First-principles data

We ran PBE on Nb3VN4 (space group P-6m2) and found that its density of states within about 0.2 eV of the Fermi level is 0.270 states/eV per atom.
We ran PBE on the Sr2CoH6(111) surface (space group Fm-3m) (t_film = 17.2 Å) and found that its density of states within about 0.2 eV of the Fermi level is 0.224 states/eV per atom.
We ran PBEsol on the Si2CGe(11-20) surface (space group P3m1) (t_film = 8.5 Å) and found that its density of states within about 0.2 eV of the Fermi level is 0.180 states/eV per atom.
When the Ta2VC3(110) surface (space group I4/mmm) (t_film = 4.4 Å) is calculated with LDA, the density of states within about 0.2 eV of the Fermi level is 0.446 states/eV per atom.
We ran r²SCAN on CuSn4 (space group Ccce) and found that its density of states within about 0.2 eV of the Fermi level is 0.390 states/eV per atom.
When a (010) film of CsRb (about 13 Å thick (on the ordered crystal's own axes)) is calculated with PBEsol, the density of states within about 0.2 eV of the Fermi level is 1.055 states/eV per atom.
When the SnSb(100) surface (space group Pmna) (t_film = 12.0 Å) is calculated with PBEsol (remark: doubtful), the density of states within about 0.2 eV of the Fermi level is 0.431 states/eV per atom.
We ran RPBE on W3Ge2Si4 (space group C2/m) (remark: doubtful) and found that its density of states within about 0.2 eV of the Fermi level is 0.128 states/eV per atom.
We ran PBE on the Co3Pd(100) surface (space group Imm2) (t_film = 6.4 Å) and found that its density of states within about 0.2 eV of the Fermi level is 1.208 states/eV per atom, its spin polarisation near the Fermi level is -73.52 % and its largest spin moment on one atom is 2.026 μB.
When the Hf5C2N3(100) surface (space group R-3m) (t_film = 11.1 Å) is calculated with PBE, the density of states within about 0.2 eV of the Fermi level is 0.315 states/eV per atom.
When the Ta2C(001) surface (space group Fd-3m) (t_film = 4.4 Å) is calculated with r²SCAN, the density of states within about 0.2 eV of the Fermi level is 0.586 states/eV per atom.
We ran PBEsol on the (100) surface of Pd2GeSi (space group Pmn21) (7.0 Å film) and found that its density of states within about 0.2 eV of the Fermi level is 0.357 states/eV per atom.